We ran rev-vdW-DF2 on HCOOH* on CO-precovered Ir(111), 3.9 CO nm⁻² (1.03 nm² cell) (remark: this method missed its lab check on clean surfaces) and found that its adsorption energy (negative if bound) is -0.67 eV and its change in adsorption energy from the clean surface (positive if weaker) is 0.07 eV.
When a Cl atom (bonded to Sn; accepting an H bond from O; one of 2 alike) of intact adsorbed SnCl2 on α-cristobalite SiO2(101) with 4.9 single silanols per nm² (coverage 0.61 per nm²) is calculated with HSE06 ΔSCF on r2SCAN+rVV10 geometries (remark: not checked against measurements), the core-level Cl 2p3/2 binding-energy shift (relative to Cl bonded to Sn in gaseous SnCl2) is -0.78 eV.
We ran RPBE//r2SCAN+rVV10 on the ligand transfer Cl* + Al(CH3)3 → CH3* + AlCl(CH3)2, which hands CH3 to a top Ga atom (originally bonded to 3 N and 2 Cl) on GaN(0001) with three Cl for every four top Ga atoms (1.05 nm² cell) (remark: r2SCAN+rVV10 missed its lab check on barriers; the polar slab has an unscreened field; the saddle may be that of another motion) and found that its activation barrier (from the start of the path) is 1.39 eV, its transition-state energy (relative to the separated reactants) is 1.62 eV, its reverse barrier (from the adsorbed products) is 1.13 eV and its overall barrier (largest rise from any state to a later one, desorption included) is 1.62 eV.
We ran TASK on Al replacing Si near the interface of Si₃N₄ on the polar Al₀.₂₅Ga₀.₇₅N surfaces (2.6 Å into the amorphous Si3N4 from interface 1, the metal face, (0001), of Al0.25Ga0.75N against Si3N4, at a site bonded to 4 N) (remark: one site in one model; shallow levels aren't counted; the defect moves or rebonds away from this site; a charge that is stable in HSE06 wasn't tried in r2SCAN) and found that its stable charge with the Fermi level at the VBM of Al0.25Ga0.75N is 2 e and its stable charge with the Fermi level at the CBM of Al0.25Ga0.75N is -1 e.
We ran HSE06-D3(BJ)//r2SCAN+rVV10 on the etch step (*Si)GeF3 + HF(g) → *SiH + GeF4(g) (HF breaking the last Ge-Si back bond; once the site has reacted with 2 F2) on Si0.5Ge0.5(100)-(2×1), with one F on each dimer atom (at the Ge that starts bonded to F at 1.70, F at 1.76, F at 1.76, F at 2.27 and Si at 2.37 Å, whose 2.37 Å bond breaks, 1.22 nm² cell) (remark: r2SCAN+rVV10 missed its lab check on barriers; one random arrangement of the alloy) and found that its activation barrier (from the adsorbed state) is 2.08 eV, its transition-state energy (relative to the separated reactants) is 1.81 eV and its overall barrier (largest rise from any state to a later one, desorption included) is 2.08 eV.
We ran PBE0-D3(BJ)/SMD//B3LYP-D4 on Si-Si bond cleavage in SiF₃-SiH(SiH₃)₂ (a cluster model of silicon) by F⁻ in aqueous solution (3 further explicit waters, etchant at 1 mol/L, associative path) (remark: this method missed its lab check; no saddle was found, so a constrained structure stands in for it) and found that its Gibbs energy of the first transition state relative to the separated reactants (Si-F forms, 25 °C) is 35.4 kJ/mol.
We ran RPBE//rev-vdW-DF2 on atomic H adsorbed on Al/Ni-terminated NiAl(110) precovered with 3.0 (EtCp) per nm² (1.64 nm² cell) (remark: the same calculation in rev-vdW-DF2 missed its lab check on clean surfaces) and found that its formation energy (against H2(g)) is -0.23 eV.
When a Ti atom occupying a Mg lattice site (Ti(Mg)) in rock-salt MgO (net spin 0 μB at charge +2 and 1 μB at charge +1) is calculated with HISS (remark: such values missed their lab check), the emission width at 0 K (hole capture at charge +1) is 0.77 eV.
We ran optB88-vdW//rev-vdW-DF2 on CH₂OH on Br/Mo(321) at an Br precoverage of 6.3 atoms/nm² (1.11 nm² cell) (remark: the same calculation in rev-vdW-DF2 missed its lab check on clean surfaces; the layer rearranges into a higher form than its reference, and a lower one may exist) and found that its formation energy (against CH4(g), H2O(g) and H2(g)) is 1.13 eV and its change in adsorption energy from the clean surface (positive if weaker) is 0.84 eV.
When Zn on Zr's site in monoclinic ZrO2 (space group P21/c) (charge -1, spin 1/2, about C1 symmetry, nucleus: Zr with 7 O at 2.08 to 2.20 Å, 2.08 Å from the atom with the most spin) is calculated with PBEsol on HSE06 geometries (remark: this charge is never the stable one; the isotropic part lacks core polarization), the axial ⁹¹Zr hyperfine coupling b (A∥ = a + 2b) is -0.32 MHz.
We ran DFT (r2SCAN) on a Bi atom occupying a Ti lattice site (Bi(Ti)) in anatase (TiO₂) (net spin 0 μB at charge +1 and 1 μB at charge 0) (remark: one charge is never the lowest (negative U); the carrier changes its orbital on the way; such barriers missed their lab check, and real ones can be far lower) and found that its classical capture barrier from the configuration-coordinate curves (electron capture at charge +1) is 0.06 eV and its Marcus capture barrier (electron capture at charge +1) is 0.06 eV.
When an O atom (bonded to 1 Ga and 2 Zn; 2.98 Å from the defect) at an O vacancy (charge 0; the missing O was bonded to 2 Ga and 2 Zn; nearest metals Ga at 1.5 Å, Ga at 1.6 Å, Zn at 2.5 Å, Zn at 2.8 Å and Zn at 3.3 Å) in In-Ga-Zn oxide (amorphous, 1:1:4 metal atomic ratio) is calculated with DFT (r2SCAN) (remark: such values missed their lab check; a learned potential made the glass; includes a lasting rearrangement of the glass; the sign means little, as η is near 1), the quadrupole coupling C_Q of ¹⁷O is 4.08 MHz and the field-gradient asymmetry η is 0.96.
When the band of the symmetric Ge-H stretch of GeH2 bonded to two Ge (one mode per cell) at the reacting site after the step Ge2H6(g) → Ge2H5* + H* (at the two atoms of one dimer (bare Ge and bare Ge)) on clean Si(001)-2×1 (2.4 nm² cell) is calculated with DFT (PBEsol) (remark: the product may have lower forms), the harmonic wavenumber is 2041 cm-1.
When the reaction RhCl(CO)₂* → Rh(CO)₂* + Cl* on Al/Rh-terminated RhAl(110) precovered with 5.9 Cl per nm² (1.01 nm² cell) is calculated with harmonic transition-state theory on optB88-vdW//rev-vdW-DF2 (remark: the same calculation in rev-vdW-DF2 missed its lab check on clean surfaces' barriers; an adsorbed state may be short-lived; the saddle has no imaginary mode on a rigid slab; may be too fast, as any rise to the separated fragments isn't counted), the log10 of the forward rate constant in s⁻¹ (200 °C) is 12.3, the log10 of the forward rate constant in s⁻¹ (300 °C) is 12.3 and the log10 of the forward rate constant in s⁻¹ (400 °C) is 12.3.
We ran PBEsol ΔSCF on r2SCAN+rVV10 geometries on a C atom (bonded to 3 H and N; one of 6 alike) of intact adsorbed SiH(NMe2)3 on clean (100) surface of germanium with p(2×2) ordering of buckled dimers (coverage 0.78 per nm²) (remark: its lab check passed, but had no case like this) and found that its core-level C 1s binding energy (from the vacuum level of the adsorbate-free surface, calibrated to one measured line) is 292.01 eV.
We ran hybrid DFT (HSE06) on a substitutional Cl dopant (Cl(C)) in cubic diamond (C) (net spin 1 μB at charge +2 and 2 μB at charge +1) (remark: the spin is unsure; such energies were too low in their lab check) and found that its vertical emission energy if radiative (electron capture at charge +2) is 3.42 eV, its vertical photoionization energy (electron release from charge +1) is 4.63 eV, its vertical emission energy if radiative (hole capture at charge +1) is 0.66 eV and its vertical photoionization energy (hole release from charge +2) is 1.88 eV.
We ran binary-encounter-Bethe (BEB) theory on G0W0 levels//ωB97X-D3(BJ) on gaseous ZnBrI (name: bromoiodozinc) (remark: not checked against measurements) and found that its total electron-impact ionization cross section at 12 eV is 0.888 Å², its total electron-impact ionization cross section at 15 eV is 3.14 Å², its total electron-impact ionization cross section at 20 eV is 6.13 Å², its total electron-impact ionization cross section at 30 eV is 9.77 Å², its total electron-impact ionization cross section at 50 eV is 12.1 Å² and its total electron-impact ionization cross section at 70 eV is 12.2 Å².
When an In atom (bonded to 5 O; to 6 O without the defect; 2.79 Å from the defect) at an O vacancy holding one H (charge +1; as H on metal; the missing O was bonded to 3 In and 1 Zn; nearest metals Zn at 1.8 Å, In at 2.2 Å, In at 2.3 Å, In at 2.8 Å and In at 2.9 Å) in amorphous In-Zn oxide (In:Zn = 1:1) is calculated with DFT (r2SCAN) (remark: such values missed their lab check, which had only other elements; a learned potential made the glass), the quadrupole coupling C_Q of ¹¹⁵In is 173 MHz and the field-gradient asymmetry η is 0.15.
We ran binary-encounter-Bethe (BEB) theory on G0W0 levels//ωB97X-D3(BJ) on gaseous NHiPr (name: isopropylaminyl radical) (remark: not checked against measurements) and found that its total electron-impact ionization cross section at 12 eV is 0.199 Å², its total electron-impact ionization cross section at 15 eV is 1.08 Å², its total electron-impact ionization cross section at 20 eV is 3.48 Å², its total electron-impact ionization cross section at 30 eV is 7.14 Å², its total electron-impact ionization cross section at 50 eV is 10.2 Å² and its total electron-impact ionization cross section at 70 eV is 10.9 Å².
When a Re atom occupying an As lattice site (Re(As)) in As₂Se₃ (space group C2/m) (on the 4i site with 6 Se neighbours at a mean 2.68 Å) is calculated with DD-RSH-CAM (remark: a charge may not be stable; a further charge may be stable; this method missed its lab check), the lowest stable charge is -2 e.
When interstitial In near the interface of amorphous Al2O3 on amorphous InGa3Zn2O8 (5.7 Å into the amorphous InGa3Zn2O8 from interface 2, bonded to 6 O at charge +3, bonded to 1 In + 3 O at charge +1) is calculated with hybrid DFT (HSE06) (remark: one site in one model; shallow levels aren't counted), the stable charge across the gap of amorphous InGa3Zn2O8 is 3 e.
We ran DFT (r2SCAN) on ZnTe (F-43m) at a substitutional Al doping level of 2.8×10²⁰ cm⁻³ (Zn-site dopant fraction x = 1.56%) (periodic array of neutral dopants, at the undoped r2SCAN+rVV10 lattice, no spin-orbit coupling) (remark: not checked against measurements; the sampled k-points may miss some valleys) and found that its Fermi level above the conduction band edge is 0.485 eV.
When Si on Hf's site next to interstitial H in monoclinic HfO2 (space group P21/c) (net spin 0 μB at charge +1 and 1 μB at charge 0) is calculated with hybrid DFT (HSE06) (remark: one charge is never the lowest (negative U)), the transition level above valence band (+1/0) is 4.56 eV and the transition level below conduction band (+1/0) is 1.16 eV.
We ran transition-state theory with Eckart tunneling on ωB97M-V//ωB97X-D3(BJ) on the gas-phase protolysis SiH3N(CH3)2 + PH3 → PH2SiH3 + HN(CH3)2 (remark: this method missed its lab check on rates) and found that its log10 of the rate constant in cm³ molecule⁻¹ s⁻¹ (100 °C, high-pressure limit) is -32.7, its log10 of the rate constant in cm³ molecule⁻¹ s⁻¹ (200 °C, high-pressure limit) is -28.7, its log10 of the rate constant in cm³ molecule⁻¹ s⁻¹ (300 °C, high-pressure limit) is -26.0 and its log10 of the rate constant in cm³ molecule⁻¹ s⁻¹ (400 °C, high-pressure limit) is -24.1.